DFT results

compound; case; functional; remark; ΔrH(298 K) [eV]
reaction MoHCp(CO)3(g) + 5 O2(g) → Mo(s) + 5 CO2(g) + 3 CO(g) + 3 H2(g); -; CCSD(T) with measured sublimation enthalpies; -; -20.54
the reaction Ta(CH3O)5(g) + 3 Al(CH3)3(g) → Al3Ta(s) + 5 CO(g) + 3 H2(g) + 9 CH4(g); -; ωB97M-V with measured sublimation enthalpies and rev-vdW-DF2's formation energy of the solid; this method missed its lab check; 2.55
net reaction RuO4(gas) + 8 N2H4(gas) → Ru(solid) + 8 NHNH(gas) + 4 H2(gas) + 4 H2O(gas); -; ωB97M(2) with measured sublimation enthalpies; the same calculation in ωB97M-V missed its lab check; 1.87
the reaction WCl6(g) + 7/2 SiH3N(CH3)2(g) → WSi2(s) + 3/2 SiCl4(g) + 7/2 HN(CH3)2(g) + 7/2 H2(g); -; ωB97M(2) with measured sublimation enthalpies and rev-vdW-DF2's formation energy of the solid; the same calculation in ωB97M-V missed its lab check; -4.59
reaction 2 Ni(CO)4(g) + 1/2 Si2H6(g) → Ni2Si(s) + 8 CO(g) + 3/2 H2(g); -; ωB97M(2) with measured sublimation enthalpies and rev-vdW-DF2's formation energy of the solid; the same calculation in ωB97M-V missed its lab check; 6.11
reaction 3 Mo(C6H6)2(g) + SiH3CH3(g) → Mo3Si(s) + 37/6 C6H6(g) + 5/2 H2(g); -; ωB97M-V with measured sublimation enthalpies and rev-vdW-DF2's formation energy of the solid; this method missed its lab check; -7.10
the reaction 2 Rh(CH2CHCH2)3(g) + 9 AlH3(N(CH3)3)(g) → Rh2Al9(s) + 9 N(CH3)3(g) + 9 C2H4(g) + 21/2 H2(g); -; CCSD(T) with measured sublimation enthalpies and rev-vdW-DF2's formation energy of the solid; -; -4.74
the reaction RhH(PF3)4(g) + SiCl4(g) + 3/2 H2(g) → RhSi(s) + 4 PF3(g) + 4 HCl(g); -; ωB97M(2) with measured sublimation enthalpies and rev-vdW-DF2's formation energy of the solid; the same calculation in ωB97M-V missed its lab check; 3.46
reaction 3 Ir(C2H4)2Cp(g) + 5 SiH3N(CH3)2(g) → Ir3Si5(s) + 3 CpH(g) + 17/2 C2H4(g) + 5 HCN(g) + 27/2 H2(g); -; CCSD(T) with measured sublimation enthalpies and rev-vdW-DF2's formation energy of the solid; -; 5.42
the reaction 2 Ru(chd)(CO)3(g) + 3/2 Si2H6(g) → Ru2Si3(s) + 2 C6H6(g) + 6 CO(g) + 13/2 H2(g); chd: 1,3-cyclohexadiene; CCSD(T) with measured sublimation enthalpies and rev-vdW-DF2's formation energy of the solid; -; -0.95
reaction NbCp(CO)4(g) + 11/3 SiH2I2(g) → NbSi2(s) + 5/3 SiI4(g) + 5/3 CH3CCH(g) + 4 CO(g) + 5/2 H2(g) + 2/3 HI(g); -; CCSD(T) with measured sublimation enthalpies and rev-vdW-DF2's formation energy of the solid; -; 2.49
reaction Ir(C2H4)2Cp(g) + 37/2 O3(g) → Ir(s) + C2H4(g) + 7 CO2(g) + 37/2 O2(g) + 9/2 H2O(g); -; CCSD(T) with measured sublimation enthalpies; -; -69.19
reaction TaCp(CO)4(g) + 2/3 Si3H8(g) → TaSi2(s) + 5/2 C2H4(g) + 4 CO(g) + 1/6 H2(g); -; CCSD(T) with measured sublimation enthalpies and rev-vdW-DF2's formation energy of the solid; -; 0.17
reaction 2 WO2Cl2(g) → W(s) + WOCl4(g) + 3/2 O2(g); -; ωB97M(2) with measured sublimation enthalpies; the same calculation in ωB97M-V missed its lab check; 7.96
the reaction Co(Me-amd)2(g) + 4 SiH3Cl(g) → CoSi2(s) + HMe-amd(g) + CH3NCNCH3(g) + 2 SiCl2(g) + 1/2 C2H4(g) + 6 H2(g); HMe-amd: N,N'-dimethylacetamidine, Me-amd: N,N'-dimethylacetamidinate; ωB97M(2) with measured sublimation enthalpies and rev-vdW-DF2's formation energy of the solid; the same calculation in ωB97M-V missed its lab check; 1.88
the reaction RhCp(CO)2(g) + 23/12 O2(g) → Rh(s) + 2/3 CpH(g) + 5/3 CO2(g) + 2 CO(g) + 1/2 H2O(g); -; ωB97M-V with measured sublimation enthalpies; this method missed its lab check; -8.05
reaction 2 TaBr5(g) + 13/3 [Al(CH3)2Cl]2(g) → Ta2Al(s) + 13/3 Al(CH3)Cl2(g) + 10/3 AlBr3(g) + 13 CH3(g); -; ωB97M(2) with measured sublimation enthalpies and rev-vdW-DF2's formation energy of the solid; the same calculation in ωB97M-V missed its lab check; 25.66
reaction Ni(iPr-dad)2(g) + 2 SiH3CH3(g) → NiSi2(s) + iPr-dad(g) + 5/3 CH3CHCH2(g) + CH2CCH2(g) + 2 HCN(g) + 6 H2(g); iPr-dad: 1,4-diisopropyl-1,4-diazabutadiene; ωB97M(2) with measured sublimation enthalpies and rev-vdW-DF2's formation energy of the solid; the same calculation in ωB97M-V missed its lab check; 5.31
reaction Ti(CH3CH(CH3)O)4(g) + Al(C2H5)3(g) → TiAl(s) + 2 CH3CH2CH3(g) + 2 CH3CHCH2(g) + C2H4(g) + 4 CO(g) + 11/2 H2(g); -; ωB97M(2) with measured sublimation enthalpies and rev-vdW-DF2's formation energy of the solid; the same calculation in ωB97M-V missed its lab check; 9.69
reaction 3 Rh(Me-amd)(CO)2(g) + 4 SiH3CH3(g) → Rh3Si4(s) + 3 HMe-amd(g) + 2 C2H4(g) + 6 CO(g) + 13/2 H2(g); HMe-amd: N,N'-dimethylacetamidine, Me-amd: N,N'-dimethylacetamidinate; CCSD(T) with measured sublimation enthalpies and rev-vdW-DF2's formation energy of the solid; -; -1.95
reaction MoH2Cp2(g) + 2/3 Si3H8(g) → MoSi2(s) + CpH(g) + 5/2 C2H2(g) + 19/6 H2(g); -; ωB97M(2) with measured sublimation enthalpies and rev-vdW-DF2's formation energy of the solid; the same calculation in ωB97M-V missed its lab check; 2.93
reaction 2 Ni(acac)2(g) + 8 Al(CH3)2Cl(g) → Ni2Al3(s) + 4 Al(acac)Cl2(g) + Al(CH3)3(g) + 13 CH3(g); acac: acetylacetonate; CCSD(T) with measured sublimation enthalpies and rev-vdW-DF2's formation energy of the solid; -; 10.32
1:2 reaction of gaseous IrCl(CO)3 and Al(CH3)3 yielding one formula unit of solid IrAl plus Al(CH3)2Cl(g), 3 CO(g) and 4 CH3(g); -; ωB97M-V with measured sublimation enthalpies and rev-vdW-DF2's formation energy of the solid; this method missed its lab check; 5.05
reaction TaF5(g) + 5/2 [AlH(CH3)2]2(g) → Ta(s) + 1/2 Al(CH3)3(g) + 4 Al(CH3)2F(g) + 1/2 Al(CH3)F2(g) + 5/2 H2(g); -; CCSD(T) with measured sublimation enthalpies; -; -0.58
reaction 4 RuCp2(g) + 26 Al(CH3)2Cl(g) → Ru4Al13(s) + 13 Al(CH3)Cl2(g) + 20 C2H2(g) + 39 CH3(g); -; CCSD(T) with measured sublimation enthalpies and rev-vdW-DF2's formation energy of the solid; -; 97.95
reaction Pt(CH3)2(CO)2(g) + 1/2 Si2H6(g) → PtSi(s) + 2 CO(g) + 3/2 H2(g) + 2 CH3(g); -; CCSD(T) with measured sublimation enthalpies and rev-vdW-DF2's formation energy of the solid; -; 1.44